| crystal | symmetry | method | ΔHf [eV atom⁻¹] |
|---|---|---|---|
| Na2LuWO4(PO4) | Ibca | r2SCAN meta-GGA | -2.74 |
| Ag5Ga3 | Immm | r2SCAN meta-GGA | 0.05 |
| LiPbYF6 | P-31c | r2SCAN meta-GGA | -3.45 |
| K2AgYCl6 | P21/c | r2SCAN+rVV10 | -2.17 |
| Tm10S19 | P42/n | r2SCAN meta-GGA | -2.05 |
| CoPtSi | F-43m | r2SCAN meta-GGA | -0.49 |
| TlSrMnCl5 | C2/c | r2SCAN+U+rVV10 | -1.90 |
| Sc2Pt9Bi | P4/mmm | r2SCAN meta-GGA | -0.76 |